Q: What does r²SCAN give for Ti36N42H in P3 (no spin)?
A: The volume per atom is 10.0 Å3/atom.

Task: estimate the r2SCAN+rVV10 result for TlCuCd2S4 in Pmn21.
Answer: volume per atom 23.4 Å3/atom

Task: estimate the rev-vdW-DF2 result for FrCsS in #129.
Answer: volume per atom 45.3 Å3/atom

Task: estimate the PBEsol result for KSbS₂ in #13.
Answer: volume per atom 25.7 Å3/atom